Calculated properties

- cadmium zinc telluride (CdZnTe2) (P3m1, no. 156): r2SCAN meta-GGA energy relative to the P-4m2 structure 12.90 meV/atom
- ScTaO4 (C2/c): DFT (PBE) energy relative to the P-4m2 structure -92.82 meV/atom
- M'-yttrium orthotantalate: r2SCAN meta-GGA energy relative to the P-4m2 structure -237.6 meV/atom
- aluminum orthotantalate (AlTaO4) (P2/c, no. 13): revTPSS (remark: doubtful: it includes the strain energy of another functional's geometry) energy relative to the P-4m2 structure -191.3 meV/atom
- HfSnO4 (P21/c): WC (remark: doubtful: it includes the strain energy of another functional's geometry) energy relative to the P-4m2 structure -32.28 meV/atom
- hafnium zirconate (HfZrO4) (P2_1/c, no. 14): BLYP energy relative to the P-4m2 structure -31.72 meV/atom
- CdZnSe2 (P3m1): DFT (PBE) (remark: doubtful: it includes the strain energy of another functional's geometry) energy relative to the P-4m2 structure 14.12 meV/atom